Computed values

We ran DFT-r2SCAN on LaPdGa2Si (space group I4mm) and found that its density is 7.059 g/cm³, its mean distance to the nearest neighbour is 2.584 Å, its lattice constant a is 4.303 Å, its lattice constant c is 10.49 Å and its mean distance from the Ga site to its 4 nearest neighbours is 2.590 Å.